DFT results

Formula, Symmetry, Case, Functional, Remark, Result
PdSb2, Pa-3, r2SCAN structure, HSE06 + Boltzmann transport with a constant mean free path, the same calculation in r2SCAN missed its lab check, apparent carrier density from the size of the mean Hall coefficient at 295 K 0.769 ×10²² cm⁻³; Hall mobility at 295 K per nm of mean free path 2.59 cm²/(V s)
Ru(0001) surface with a 1/4 ML p(2×2) oxygen adlayer in hcp hollow sites, -, "C atom (bonded to 3 H and N; one of 8 alike) of intact adsorbed Mo(NMe2)4, coverage = 0.99/nm2", PBEsol ΔSCF on r²SCAN+rVV10 geometries, "its lab check passed, but had no case like this; partly dissociated, with a bond stretched by over 18%", "core-level C 1s binding energy (from the Fermi level, calibrated to one measured line) 284.90 eV"
"atomic O adsorbed on GaN(0001), with three F for every four top Ga atoms", -, coverage 0.95 per nm², HSE06-D3//r²SCAN+rVV10, not checked against measurements; the slab has an unscreened polarization field; a bond of the surface opens, adsorption energy (negative if bound) -2.55 eV; adsorption energy (against half a free O2 molecule) 0.16 eV
V_O at the 180° (110) DW in polar o-phase HfO2 (Pca2_1), -, "with the tetragonal pattern reversed and the polar layers in register, charge 0, defect at (0.25, 0.75, 0.25) of the non-polar parent's cell, 3-fold O site, one defect per 73 Å² of wall", r²SCAN on r²SCAN+rVV10 geometries, not checked against measurements, binding energy to the wall (positive if they attract) 0.318 eV; size of its energy difference between the two domains 0.003 eV
gas-phase reaction GeF2(OH)2 → GeF2(OH) + OH, -, -, a collision-limit estimate on ωB97M(2)//PBE0-D3(BJ), not checked against measurements, log10 of an upper bound on the high-pressure rate constant in s⁻¹ (200 °C) -30.1; log10 of an upper bound on the high-pressure rate constant in s⁻¹ (300 °C) -21.6; log10 of an upper bound on the high-pressure rate constant in s⁻¹ (400 °C) -15.7
gas-phase dissociative ionization e⁻ + InH(NMe2)2 → InH(NMe2) + NMe2⁺ + 2 e⁻, -, -, PBE0-D3(BJ)//ωB97X-D3(BJ), "not checked against measurements; a ground state's spin is unsure; the ion is taken intact, though it has a lower isomer", thermochemical threshold energy at 0 K 11.02 eV
gas-phase protolysis Ir(MeCp)(chd) + HCl → Ir(chd)Cl + MeCpH, -, "MeCpH: 1-methylcyclopentadiene, chd: 1,3-cyclohexadiene", transition-state theory with Eckart tunneling on PW6B95-D3(BJ)//ωB97X-D3(BJ), the same calculation in ωB97M-V missed its lab check on rates, "log10 of the rate constant in cm³ molecule⁻¹ s⁻¹ (100 °C, high-pressure limit) -29.4; log10 of the rate constant in cm³ molecule⁻¹ s⁻¹ (200 °C, high-pressure limit) -26.0; log10 of the rate constant in cm³ molecule⁻¹ s⁻¹ (300 °C, high-pressure limit) -23.8; log10 of the rate constant in cm³ molecule⁻¹ s⁻¹ (400 °C, high-pressure limit) -22.3"
brookite TiO2 with 1 Al for Ti and 1 F for O in 8 formula units, -, "minimum-energy configuration among those examined, at zero applied stress", HSE06 on r²SCAN+rVV10 geometries, the same calculation in r2SCAN+rVV10 missed its lab check; these methods wrongly put other TiO2 phases below rutile; the brookite cell's phonons weren't tested, energy relative to the rutile phase -28.1 meV per formula unit
W, Pm-3n, "H at a vacancy trap site, the lowest of the inequivalent W sites, vacancies in equilibrium, under 1 bar of H2, if no compound forms", r2SCAN, not checked against measurements, log10 of the solubility in H atoms per host atom (100 °C) -48.2; log10 of the solubility in H atoms per host atom (400 °C) -27.9; log10 of the solubility in H atoms per host atom (800 °C) -18.5
the gas-phase silylation Hf(CH3O)4 + Si2H6 → Hf(CH3O)3(SiH3) + SiH3OCH3, -, -, ωB97M-V//ωB97X-D3(BJ), -, Eckart tunneling factor at the highest transition state (100 °C) 1; Eckart tunneling factor at the highest transition state (200 °C) 1; Eckart tunneling factor at the highest transition state (300 °C) 1; Eckart tunneling factor at the highest transition state (400 °C) 1
Mg1 O1, -, "La dopant on a Mg site, +1 charge state, 1 × 10²⁰ defects per cm³, excluding phonon scattering by free carriers", HSE06 (partly with r²SCAN force constants) + T-matrix and Boltzmann transport, the same calculation in r2SCAN missed its lab check on dopants that give free carriers, lattice thermal conductivity at 300 K (with only the defect's mass change) 43.6 W/(m K)
a-Si3N4 surface bearing 4.3 NH2 groups and 4.3 NH groups per nm², -, "reaction N-H* + Ta(NtBu)(NMe2)3 → N-Ta(NtBu)(NMe2)2* + HNMe2 (Ta(NtBu)(NMe2)3 = (tert-butylimido)tris(dimethylamido)tantalum), surface cell area 1.16 nm²", HSE06-D3(BJ)//r²SCAN+rVV10, not checked against measurements; its edge-sharing tetrahedra may be unusually reactive; one patch of a glass that a learned potential made; the slab has a lower form, reaction energy (from the separated reactants to the adsorbed products) -1.57 eV; reaction energy (from the separated reactants to the separated products) -1.06 eV; desorption energy of the gaseous product 0.52 eV
a-InGaZnO4 cooled at a rate of 270 × 10¹² K/s, -, "In atom (bonded to 6 O at 2.10 to 2.52 Å), melt-quench model no. 5, without defects", r²SCAN with semicore states, "such values missed their lab check, which had only other elements; a learned potential made the glass", quadrupole coupling C_Q of ¹¹⁵In 226 MHz
amorphous In-Ga-Zn-O (In:Ga:Zn = 2:1:1), -, "In atom (neighbours O at 2.11, 2.13, 2.15, 2.20 and 2.34 Å; nearest metal Ga at 2.96 Å; 2.34 Å from the defect) at an O vacancy (charge +1; the missing O was bonded to 4 In; nearest metals In at 1.9 Å, In at 2.3 Å, In at 2.5 Å, In at 2.7 Å and In at 3.6 Å)", r2SCAN, a learned potential made the glass; this form is never the stable one in HSE06, net s spin on the atom (in its PAW sphere) 0.011 electrons; net p spin on the atom (in its PAW sphere) 0.014 electrons; net d spin on the atom (in its PAW sphere) 0.006 electrons
gas-phase reaction Al(CH3CH(CH2)CH3)2(Me-amd) → Al(CH3CH(CH2)CH3)(Me-amd)(CH3) + CH3CHCH2, -, "Me-amd: N,N'-dimethylacetamidinate", PBE0-D3(BJ), -, magnitude of the transition state's imaginary frequency 415 cm-1; C-C distance in the transition state (breaking bond) 2.226 Å; Al-C distance in the transition state (breaking bond) 2.07 Å; Al-C distance in the transition state (forming bond) 2.218 Å
metal-ferroelectric-metal stack of (001)-oriented Pca2_1 ZrO2 and Si-terminated CoSi2(001) at zero bias, -, "8 cation layers thick, fluorite-type CoSi2 strained to match the film, abrupt interfaces, single domain, polarization relative to cubic fluorite", RPBE on r²SCAN+rVV10 geometries, not checked against measurements, out-of-plane electric field in the film (negative if it opposes the polarization) -0.1 MV/cm
amorphous In-Ga-Zn-O (In:Ga:Zn = 4:2:3), -, "In atom (bonded to 5 O; 3.77 Å from the defect) at an O vacancy holding two H (charge 0; as two H on metals; the missing O was bonded to 3 In; nearest metals In at 1.9 Å, In at 2.2 Å, In at 2.3 Å, Zn at 2.9 Å and Zn at 3.2 Å)", LAK on r²SCAN geometries, "such values missed their lab check, which had only other elements; a learned potential made the glass", quadrupole coupling C_Q of ¹¹⁵In -225 MHz
the gas-phase dissociative ionization e⁻ + CClI3 → CI3⁺ + Cl + 2 e⁻, -, -, ωB97M-V//ωB97X-D3(BJ), -, thermochemical threshold energy at 0 K 10.38 eV
Cu2O(100) with 5.6 bridging OH per nm² (a model of copper's native oxide), -, "reaction RuCp2 → C10H9Ru* + H* (by C-H scission; RuCp2 = bis(cyclopentadienyl)ruthenium), 1.43 nm² cell, gas at 10 Pa", transition-state theory on HSE06-D3(BJ)//r²SCAN+rVV10, r2SCAN+rVV10 missed its lab check on sticking probabilities; a higher saddle may lie on the way, log10 of the rate constant of the reaction from the adsorbed state in s⁻¹ (250 °C) -4.2
gaseous NbCl⁻, -, "sextet, anion of: niobium monochloride", r²SCAN-D4//ωB97X-D3(BJ), a ground state's spin is unsure, electronic energy of the quartet relative to the sextet 0.39 eV
"silicon nitride wet-etch step in which water, aided by H3PO4, cleaves the Si-N bond of the model cluster Si(NH2)2(OH)-NH2 in aqueous solution", -, "1 M etchant, 3 more waters treated explicitly, associative channel", ωB97M-V/C-PCM//B3LYP-D4, this method missed its lab check, "Gibbs energy of the reactant complex relative to the separated reactants (25 °C) -5.7 kJ/mol; Gibbs energy of the first transition state relative to the separated reactants (Si-O forms, 25 °C) 12.9 kJ/mol; Gibbs energy of the first intermediate relative to the separated reactants (adduct, 25 °C) -5.3 kJ/mol; Gibbs energy of the second intermediate relative to the separated reactants (adduct, 25 °C) -55.9 kJ/mol; Gibbs energy of the third transition state relative to the separated reactants (Si-N breaks, 25 °C) -36.0 kJ/mol; Gibbs energy of the product complex relative to the separated reactants (25 °C) -91.3 kJ/mol"
Mo3 Si1, Pm-3n, B dopant on a Si site, PBEsol + defect scattering theory, not checked against measurements, residual resistivity in the dilute limit 1.23 μΩ cm per at.%
an O vacancy with added H near the interface of amorphous SiO2 on amorphous InGaZnO4 (model 2), -, 3.4 Å into the amorphous InGaZnO4 from interface 2, HSE06, one site in one model; the glass itself may hold the carrier; the passivant doesn't stay bonded at the defect; includes a wider rearrangement of the stack; its depth differs with its charge; this method missed its lab check, transition level above valence band of amorphous InGaZnO4 (+3/+1) 2.15 eV
elementary step TiBr* + H* → Ti* + HBr* on Al3Ti(110) with Al termination, -, -, rev-vdW-DF2, this method missed its lab check; the program warned about an electronic state; a lower minimum lies just before the saddle; the saddle is mainly another motion than the bond's breaking, activation barrier from the separately adsorbed reactants 2.44 eV